Within revPBE+D3(BJ), a 2D form of Ga3In3Se4Te2 in Cm (number of layers: 1) (remark: doubtful) is found to have an E_vac − E_VBM of 5.48 eV. Within DFT (PBEsol), the (11-20) surface of SrBaNF in R3m (slab thickness = 3.8 Å) is found to have an E_vac − E_VBM of 2.03 eV. Within revPBE+D3(BJ), a 2D form of SnGeS2Se2 in Cm (layer count 2) is found to have an E_vac − E_VBM of 5.94 eV. Within r2SCAN+rVV10, a 2D form of BiLiCl2Br2 in Cmmm (number of layers: 1) is found to have an E_vac − E_VBM of 6.94 eV. The (0 1 0) surface of SnGeO4 in P2_1/c (slab thickness = 9.4 Å) was studied in DFT (PBEsol), where its E_vac − E_VBM equals 7.84 eV. Within DFT (PBE), the (1 1 0) surface of SnTiSe4 in Imma (slab thickness = 5.2 Å) is found to have an E_vac − E_VBM of 5.56 eV. A (11-20) film of CdS (about 8 Å thick) was studied in BLYP, where its E_vac − E_VBM equals 5.75 eV. As substituting for S in a sheet of MoSSe (25% As) was studied in HSE06 hybrid DFT (remark: doubtful), where its E_vac − E_VBM equals 5.55 eV.